AgThSbO (space group P4/nmm, No. 129) (elements: metals) was studied in r²SCAN (remark: another defect is cheaper), where its energy cost of the most favourable interchange of two atoms of different species equals 4.22 eV.

A (101)-oriented surface of L10 IrNb (sites: 2) was studied in RPA, on RPBE's structures, where its E_ads^RPA(CO) equals -1.60 eV.

AlOs2Fe2Ti2Sb (space group P-4m2, No. 115) was studied in r²SCAN, where its net magnetic moment μ equals 0.00 μB per atom.

Within r²SCAN, interstitial H in CaYNi4 (space group R-3m) is found to have a binding energy of an extra hydrogen atom to the host lattice of 0.42 eV and a volume change on inserting one H atom of 4.3 Å^3.